Simulation summary

wet-etch step in which aqueous Cl⁻ breaks the W-O bond of the WO₃ cluster model WO₂(OH)-OWO₂OH, 3 further explicit waters, etchant at 1 mol/L, an alternative to the lowest path found, a path on which the metal first binds the new group by ωB97M-V/C-PCM//B3LYP-D4 (remark: this method missed its lab check; the metal has fewer neighbors than in many solids, so may react far more easily than its film; the metal may hold too few waters; ωB97M-V's barriers on metals are below measured ones; forms with a further bridge, which can be much lower, were left out) => free energy of activation ΔG_act (25 °C, max. rise from reactants or any prior minimum) 75.8 kJ mol⁻¹
aqueous cleavage of the Si-O bond of Si(C(CH3)3)(CH3)2-OSiH3 (a cluster model of a silylated oxide or low-k film) by HF2⁻, 3 further explicit waters, etchant at 1 mol/L, an alternative to the lowest path found, associative path by ωB97M-V/SMD//B3LYP-D4 (remark: this method missed its lab check) => free energy of activation ΔG_act (25 °C, max. rise from reactants or any prior minimum) 98.8 kJ mol⁻¹
Si–N bond rupture upon H₃PO₄ attack on the silicon nitride model compound Si(OH)₃-NHSiH₃ in aqueous media, no further explicit waters, etchant at 1 mol/L, associative path by PBE0-D3(BJ)/SMD//B3LYP-D4 (remark: this method missed its lab check; ωB97M-V's Si-N barriers are far below those from measured etch rates) => free energy of activation ΔG_act (25 °C, max. rise from reactants or any prior minimum) 26.3 kJ mol⁻¹, log₁₀(k_TST/s⁻¹) per bond (25 °C, [etchant] = 1 M) 8.2
Si–O bond cleavage in SiF₃-OSi(OH)₃ (a cluster model of SiO₂) by H₃PO₄ in aqueous solution, no further explicit waters, etchant at 1 mol/L, associative path by ωB97M-V/SMD//B3LYP-D4 (remark: this method missed its lab check) => free energy of activation ΔG_act (25 °C, max. rise from reactants or any prior minimum) 56.2 kJ mol⁻¹, log₁₀(k_TST/s⁻¹) per bond (25 °C, [etchant] = 1 M) 3.0, log10 of the bimolecular Eyring rate constant per bond (L mol⁻¹ s⁻¹, 25 °C, dilute limit) 3.0
aqueous Ge(OH)₃-OGe(OH)₃ + HF₂⁻ reaction (Ge–O cleavage, GeO₂ cluster model), 6 further explicit waters, etchant at 1 mol/L, associative path by PBE0-D3(BJ)/SMD//B3LYP-D4 (remark: this method missed its lab check) => free energy of activation ΔG_act (25 °C, max. rise from reactants or any prior minimum) 15.9 kJ mol⁻¹, log₁₀(k_TST/s⁻¹) per bond (25 °C, [etchant] = 1 M) 10.0
hydrolytic cleavage of the Si–O bond in aqueous Si(OH)₃-OH, 2 further explicit waters, in pure water, associative path by LC-ωPBE-D3(BJ)/SMD//B3LYP-D4 (remark: this method missed its lab check) => free energy of activation ΔG_act (25 °C, max. rise from reactants or any prior minimum) 96.7 kJ mol⁻¹, common logarithm of the transition-state theory (TST) rate per bond per second in pure water at 25 °C -4.2
Si(GeH₃)₃-GeH₃ + ClO⁻ reaction in aqueous solution (Si–Ge bond oxidation, SiGe cluster model), 3 further explicit waters, etchant at 1 mol/L, one-step oxidation by ωB97M-V/C-PCM//B3LYP-D4 (remark: this method missed its lab check; only the oxidant's O transfer was searched, and its Cl transfer may be much faster; ωB97M-V's barriers for Ge and SiGe are far above those from measured etch rates) => free energy of activation ΔG_act (25 °C, max. rise from reactants or any prior minimum) 67.2 kJ mol⁻¹, log₁₀(k_TST/s⁻¹) per bond (25 °C, [etchant] = 1 M) 1.0
aqueous cleavage of the Zn-O bond of Zn(OH)(H2O)2-OSn(OH)3 (a cluster model of an oxide of In, Ga, Zn or Sn, such as IGZO or ITO) by HF with H3O⁺, 3 further explicit waters, etchant at 1 mol/L, its parts already together, a path on which the metal first binds the new group by PBE0-D3(BJ)/SMD//B3LYP-D4 (remark: this method missed its lab check; the metal has fewer neighbors than in many solids, so may react far more easily than its film; the metal may hold too few waters; ωB97M-V's barriers on metals are below measured ones; forms with a further bridge, which can be much lower, were left out) => free energy of activation ΔG_act (25 °C, max. rise from reactants or any prior minimum) 30.0 kJ mol⁻¹, per-bond log10 TST rate (rate in s⁻¹) for 1 M preassociated etchant at T = 25 °C 7.5